| Compound | Case | Theory | Remark | Result |
|---|---|---|---|---|
| non-crystalline InGaZnO4 formed by cooling at 3 kelvin per picosecond | O atom (neighbours Ga at 1.84 Å (which has 4 O), Zn at 1.99 Å (4 O), Zn at 2.07 Å (5 O), Zn at 2.31 Å (5 O); 2.62 Å from the defect) at interstitial H (charge 0; as H on metal; nearest metals Zn at 1.7 Å, Ga at 2.1 Å, Ga at 2.6 Å, In at 2.9 Å and In at 3.3 Å) | r2SCAN | a learned potential made the glass; the structure isn't a minimum in HSE06; this form is never the stable one in HSE06 | s contribution to the local spin moment in the PAW sphere 0.003 electrons; p contribution to the atom's net spin in its projector augmented-wave (PAW) sphere 0.084 electrons |
| bare RuAl(110) | surface Ru atom (bonded to 6 Al and 4 Ru, and to Hf of the adsorbate; 0.1 Å below the adsorbate-free surface's top heavy atom) beside reacted HfCl4 (split into Cl3Hf (on Al and Ru) and Cl (on Al and Ru)), coverage 1.00 per nm² | r2SCAN+rVV10 | other products may be lower | smallest bonded Ru–Al distance 2.56 Å; maximum Ru–Al bond length 2.61 Å; smallest bond length d(Ru–Ru) 2.82 Å; max. Ru-Ru bond distance 3.08 Å; r(Ru_surf–Hf_ads) 2.51 Å |
| reactant complex of the gas-phase oxidative addition Mo(CH2CHCH2)Cp(CO) + Si2H6 → Mo(CH2CHCH2)(SiH3)2Cp(CO) | in the singlet electronic state | r2SCAN-D4//ωB97X-D3(BJ) | not checked against measurements | H_rel (298 K, separated reactants as zero) -129.6 kJ mol⁻¹ |
| CHCHC adspecies on the Si-terminated (011) surface of PtSi (cell axes b < a < c) | - | rev-vdW-DF2 | - | q_Bader(ads) -1.53 e; work-function difference between the surface with and without the adsorbate, one adsorbate per 1.58 nm² -0.26 eV; highest harmonic vibrational frequency of the adsorbate 3067 cm-1 |